1. AcKS$_{3}$Zn [No. 11]: r2SCAN+rVV10 energy above hull 88 meV/atom, cohesive energy 4.31 eV/atom, density 4.08 g/cm³, formation energy with spin-orbit coupling -1.697 eV/atom
2. HoO$_{8}$RbS$_{2}$ [No. 147]: r2SCAN formation energy -2.27 eV/atom